Computed values

## rhombohedral CaSnF<sub>6</sub>(01-12)/4H SiC(10-10)
r²SCAN+rVV10 with HSE06 band edges results
ΔE<sub>v</sub> (CaSnF<sub>6</sub> relative to SiC): -4.65 eV
ΔE<sub>c</sub> (CaSnF<sub>6</sub> relative to SiC): 0.180 eV